DFT results

We ran rSCAN on GaO4P (I-4) and found that its mean electron effective mass is 0.55 electron masses.
When CsCl-type MnNi (under biaxial strain of +1% in the (001) plane) is calculated with MEAM (force field), the lowest optical phonon at the zone centre (negative if imaginary) is 303.5 cm⁻¹.
We ran PET-OMat-S (machine-learned potential) on NiPdPt2Si4 (Pm) (remark: without LO-TO splitting) and found that its highest zone-center phonon frequency is 411 cm⁻¹.
We ran LDA on ordered CsNbI1.5Br1.5 (Amm2) and found that its mean electron effective mass is 1.52 electron masses.